Calculated properties

Q: What does r²SCAN give for Na₄PbPd₃O₈ (space group C2/m)?
A: The volume is 12.6 Å³ per atom.